Computed values

| Formula | System | Method | Remark | Distance from the Ga atom to its nearest neighbour, Te (charge 0) [Å] | Displacement of the Ga atom from the lattice site (charge 0) [Å] |
|---|---|---|---|---|---|
| CdTe | Ga atom occupying a Cd lattice site (GaCd) | r2SCAN+rVV10 | this charge state isn't settled | 2.80 | 0.11 |